DFT results

## amorphous In-Zn mixed oxide with a molar In-to-Zn ratio of 2:1, In atom (neighbours O at 2.02, 2.08, 2.16 and 2.18 Å; H at 1.85 Å; nearest metal In at 3.17 Å; 1.85 Å from the defect) at an O vacancy with one H 3.1 Å away (charge -1; as H on metal; the missing O was bonded to 3 In; the metals nearest to the vacant site are In at 1.5 Å, In at 2.1 Å, In at 2.4 Å, Zn at 2.4 Å and In at 3.6 Å)
r2SCAN ΔSCF results
remark: not checked against measurements; a learned potential made the glass; it may ionize in a larger cell; metals trap two of the electrons, and in HSE06 such forms are almost never as stable as charge +1; includes a lasting rearrangement of the glass; without the cell's charged background, about 0.2 eV higher per unit of positive charge
indium 3d core-level binding energy minus its mean value in the film without defects: -0.16 eV

## C2H4 adsorbed on Ir(100)
optB88-vdW//rev-vdW-DF2 results
remark: the same calculation in rev-vdW-DF2 missed its lab check
ΔE_ads (negative for stable adsorption): -1.63 eV
reaction energy of formation from gaseous CH4 and gaseous H2: 0.69 eV

## Ca-Sn co-doped wurtzite AlN with 25% Ca and 25% Sn on the cation sites, stress-free, one quasi-random Al24Ca12Sn12N48 cell, uniform polarization reversal through the layered hexagonal structure
r2SCAN+rVV10 results
mean anion displacement between the two polarization states, relative to the cations: 1.185 Å
path-averaged Z* per anion: -3.01 e

## reaction Rh(EtCp)(cod)* → Rh(cyclo[CH2CH2CHCHCH2CHCHCH])(EtCp)* + H* on Rh(111) precovered with 5.7 CO per nm², 1.57 nm² cell, cod: 1,5-cyclooctadiene
rev-vdW-DF2 results
remark: the barrier may be too high, as the path starts above the reactants' lowest state
d_TS(C-H), breaking bond: 1.57 Å
transition-state imaginary-mode wavenumber with immobile slab atoms, sign dropped: 871 cm⁻¹
Q_ads^TS (Bader, net): 0.58 e
zero-point vibrational energy correction to the forward reaction barrier: -0.14 eV

## amorphous InGaZnO4 with 6.9 OH per nm², band of the Ga-O stretch of OH bonded to Ga (the lower in wavenumber of 2 such; one mode per cell) at the reacting site before the step O-H* + O-AlCl2* → (O)2AlCl* + HCl (earlier: AlCl3 monomer binds at O-H and loses Cl as HCl), 1.2 nm² cell
PBEsol results
remark: such values missed their lab check in r2SCAN+rVV10; one small patch, and a learned potential made the glass; other bonds also changed, which the equation doesn't show
harmonic vibrational frequency: 599 cm⁻¹

## Si-Si bond cleavage in SiH2(NH2)-SiH3 by OH⁻ in aqueous solution (Si-rich SiN_x cluster model), 3 further explicit waters, etchant at 1 mol/L, associative path
B3LYP-D4/C-PCM results
remark: this method missed its lab check
ΔG at 25 °C from the lower to the upper of the two points defining the ωB97M-V barrier: 39.5 kJ mol⁻¹

## amorphous Ga-Zn mixed oxide with a molar Ga-to-Zn ratio of 5:1, O atom (bonded to 3 Ga; 3.75 Å from the defect) at an O vacancy holding two H (charge 0; as two H on metals; the missing O was bonded to 3 Ga; nearest metals Ga at 1.7 Å, Ga at 1.9 Å, Ga at 2.0 Å, Ga at 3.2 Å and Zn at 3.2 Å)
r2SCAN results
remark: not checked against measurements; a learned potential made the glass; includes a lasting rearrangement of the glass; with the core hole its sign may differ
O 1s binding energy shift without final-state effects, relative to the O average in the defect-free film: 0.49 eV
O 1s binding energy shift in the initial-state approximation, relative to the same atom without the defect: 0.64 eV

## MgZnO2 (Pmc21, No. 26), lead on the magnesium site (PbMg), an ordered alloy, with the pure elements as reservoirs
r2SCAN with HSE06 band edges results
remark: not checked against measurements
formation energy ΔE_f with the Fermi level at the center of the bandgap: 4.50 eV
ground-state defect charge for E_F − E_V = E_g/2: 1 e

## the third transition state in the aqueous cleavage of the Si-O bond of SiF3-OSiH3 (a cluster model of SiO2) by water, no further explicit waters, etchant at 1 mol/L, associative path; at this point: Si-O breaks
ωB97M-V/SMD//B3LYP-D4 results
Si–O(leaving group) Wiberg bond index: 0.13
IAO atomic charge at the Si centre: 2.10 e
intrinsic atomic orbital (IAO) charge of the departing oxygen: -0.87 e

## amorphous In-Zn oxide (In:Zn = 5:1), O atom (bonded to 3 In and 1 Zn; 1.63 Å from the defect) at an O vacancy holding two H (charge 0; as two H on metals; the missing O was bonded to 3 In; nearest metals In at 1.8 Å, In at 2.3 Å, In at 2.4 Å, In at 3.1 Å and In at 3.3 Å)
r2SCAN results
remark: not checked against measurements; a learned potential made the glass; with the core hole its sign may differ
O 1s binding energy shift without final-state effects, relative to the O average in the defect-free film: 0.63 eV
O 1s binding energy shift in the initial-state approximation, relative to the same atom without the defect: 0.19 eV

## (-111)-oriented hydroxylated monoclinic HfO2 with 2.3 terminal and 2.3 bridging OH per nm², after 3.1 per nm² of its OH were swapped for Cl, one impact of a neutral 25 eV Ar atom, incident along the normal, aimed at a point 0.1 Å from the highest Hf atom, on a line that passes 1.87 Å from O at the top and 0.10 Å from Hf 1.0 Å below the top, slab at 0 K
r2SCAN molecular dynamics results
remark: the total energy wasn't well conserved; one trajectory, not a mean
highest single-atom oxygen recoil energy in the target: 1.24 eV
highest single-atom hafnium recoil energy in the target: 10.57 eV
highest single-atom hydrogen recoil energy in the target: 0.26 eV
highest single-atom chlorine recoil energy in the target: 0.56 eV

## Zn-Zr co-doped wurtzite GaN with 8.33% Zn and 8.33% Zr on the cation sites, (0001) film at -2% biaxial strain, one quasi-random Ga40Zn4Zr4N48 cell, lowest unconstrained path found for polarization reversal in 48 formula units
r2SCAN+rVV10 results
remark: not checked against measurements
energy barrier for polarization reversal: 114.9 meV per formula unit

## (100) slab in vacuum with 8 cation layers cleaved from bulk rock-salt AlN (space group Fm-3m), 2×2 cell, with 2 H2O taken up on each face per 32 Å² cell
r2SCAN+rVV10 results
remark: not checked against measurements; it may have no barrier to the lower form; only metastable
effective coordination number in cation layer 1 from the surface, averaged over both faces: 4.3
effective coordination number in cation layer 2 from the surface, averaged over both faces: 5.8
effective coordination number in cation layer 3 from the surface, averaged over both faces: 6.0
effective coordination number in cation layer 4 from the surface, averaged over both faces: 6.0

## Ni5Al3 (Cmmm, No. 65), vacancy–oxygen complex (V(Ni)–O(i)), vacancy on the 2a Ni site, with the a axis shorter than b
PBEsol + defect scattering theory results
remark: not checked against measurements
direction-averaged residual resistivity per atomic percent in the dilute limit: 29.8 μΩ cm per at.%

## amorphous In-Zn mixed oxide with a molar In-to-Zn ratio of 1:3, Zn atom (bonded to 4 O at 1.95 to 2.00 Å), defect-free, quenched sample 6
LAK on r2SCAN geometries results
remark: such values missed their lab check; a learned potential made the glass
⁶⁷Zn quadrupole coupling C_Q (eQV_zz/h): 24.6 MHz

## 4H-SiC (P63mc), Ge on Si's site next to Ge on Si's site, 4H polytype, charge 0, on the Si site with 4 C at 1.89 to 1.90 Å
r2SCAN results
remark: such values missed their lab check
initial-state C 1s core-level shift ΔE_B with respect to the perfect crystal for the atom at 1.2 Å from the defect centre: 0.25 eV
average change in carbon 1s binding energy from its perfect-crystal value for 4 atoms 2.5 Å from the defect center (initial-state approximation): 0.15 eV
initial-state Si 2p core-level shift ΔE_B with respect to the perfect crystal for the atom at 2.7 Å from the defect centre: -0.08 eV
average change in carbon 1s binding energy from its perfect-crystal value for 2 atoms 3.3 Å from the defect center (initial-state approximation): 0.08 eV
average change in silicon 2p binding energy from its perfect-crystal value for 5 atoms 4.1 Å from the defect center (initial-state approximation): -0.03 eV
average change in silicon 2p binding energy from its perfect-crystal value for 2 atoms 4.6 Å from the defect center (initial-state approximation): -0.07 eV

## hydroxylated monoclinic ZrO2(-111) surface (4.5 bridging OH/nm²), O atom (bonded to C, and to Zr of the surface) of intact adsorbed W(CO)6, coverage 0.75 per nm²
HSE06 ΔSCF on r2SCAN+rVV10 geometries results
remark: its lab check passed, but had no case like this
O 1s core ionization energy (relative to the vacuum level of the surface with no adsorbate, calibrated using one experimental peak): 539.03 eV
binding energy offset of the oxygen 1s photoemission peak from the substrate's own peak: 4.40 eV

## surface reaction CH3CH(CH3)CH3* → CH3CH(CH2)CH3* + H* on aluminum-terminated D023-ZrAl3(110)
RPBE//rev-vdW-DF2 results
apparent activation barrier, referenced to the gas-phase reactant: 1.70 eV

## In2O3 in the amorphous state, O atom (bonded to 4 In at 2.09 to 2.23 Å), defect-free, quenched sample 7
LAK on r2SCAN geometries results
remark: such values missed their lab check; a learned potential made the glass
¹⁷O C_Q: -2.34 MHz

## hexagonal gallium mononitride, vacancy–beryllium complex (VGa–BeGa), net spin 2 μB at charge -2 and 1 μB at charge -3
r2SCAN results
remark: the pair isn't bound at some charges; this method missed its lab check
(2−/3−) defect level above the top of the valence band: 1.67 eV
(2−/3−) defect level below the bottom of the conduction band: 0.69 eV

## gas-phase dissociative ionization e⁻ + YCp2Br → YCp2 + Br⁺ + 2 e⁻
r2SCAN-D4//ωB97X-D3(BJ) results
remark: not checked against measurements
minimum energy thermochemically required for the reaction at 0 K: 16.73 eV

## amorphous Na2Si2O5, reaction Na-O + NH3 → Na-NH2 + H-O of one molecule with one Na-O bond, at one 2.2 Å bond picked for a low transition state and for a low product, with the attacked Na bonded to 3 O, and the leaving O to 1 Si and 2 Na at angles of 87° and 145° to the bond
rev-vdW-DF2 on r2SCAN+rVV10 geometries results
remark: barely checked against measurements; a learned potential made the glass; other bonds change too; probably about 0.2 eV too low, to judge by coupled cluster on molecules; the search is unsure in glasses with a metal
ΔE‡ relative to the molecule's lowest minimum beside the bond: 1.06 eV

## RhCl(CO)2 + Ga(CH3)3 → Rh(CH3)(CO)2 + Ga(CH3)2Cl (gas-phase ligand exchange)
collision-limit rate theory on ωB97M-V//ωB97X-D3(BJ) results
remark: not checked against measurements; no saddle was found, and the real rate may be far lower; the pair may be trapped as a complex
log10 k_∞ at 100 °C (upper limit, k_∞ in cm³ molecule⁻¹ s⁻¹): -9.6
log10 k_∞ at 200 °C (upper limit, k_∞ in cm³ molecule⁻¹ s⁻¹): -9.5
log10 k_∞ at 300 °C (upper limit, k_∞ in cm³ molecule⁻¹ s⁻¹): -9.5
log10 k_∞ at 400 °C (upper limit, k_∞ in cm³ molecule⁻¹ s⁻¹): -9.5

## the reaction Co(Me-amd)2* → Co(CH3NC(CH3)NCH2)(Me-amd)* + H* on Co/Si-terminated CoSi(100) precovered with 3.8 I per nm², 1.56 nm² cell, Me-amd: N,N'-dimethylacetamidinate
r2SCAN+rVV10//rev-vdW-DF2 results
remark: the same calculation in rev-vdW-DF2 missed its lab check on clean surfaces' barriers; the barrier may be far too high, as the path may not begin at the reactant's lowest pose; the search may have missed a lower arrangement of the layer; any barrier to entering the layer is left out; the slab's lower magnetic state isn't used; may be bound too weakly, as this method favours another spin
apparent activation barrier, referenced to the gas-phase reactant: -3.07 eV